{"compound": "a-HfO2 slab with 6.7 surface OH per nm²", "system": "reaction O-H* + LaCp3 → O-La(C5H5)2* + CpH (LaCp3 = tris(cyclopentadienyl)lanthanum) at a full inhibitor layer of aniline (bound by aniline + OH* → C6H6N* + H2O; 4.2 per nm²), less one molecule per cell,, 1.19 nm² cell", "method": "r2SCAN+rVV10", "remark": "a surface atom is drawn up, over an unknown barrier; an unconfirmed saddle; one patch of a glass that a learned potential made", "interatomic distance between the reacting hydrogen and carbon atoms at the transition state [angstrom]": 1.34, "interatomic distance between the reacting lanthanum and oxygen atoms at the transition state [angstrom]": 2.51, "interatomic distance between the reacting oxygen and hydrogen atoms at the transition state [angstrom]": 1.30, "shortest reacting La–C bond distance in the transition-state structure, of 5 [angstrom]": 2.98, "largest of 5 reacting La–C interatomic distances at the saddle point [angstrom]": 3.93}
{"compound": "TiN(100) (clean surface)", "system": "bis(ethylcyclopentadienyl)manganese adsorbed, 1.16 nm² cell, gas at 10 Pa", "method": "transition-state theory on rev-vdW-DF2//r2SCAN+rVV10", "remark": "not checked against measurements; crowded by its periodic images; the adsorbed molecule has a nearly broken bond; the gas's spin state is unsure", "log10(equilibrium coverage) of the molecularly adsorbed species at 250 °C, as a fraction of sites and with reactions neglected": -0.2}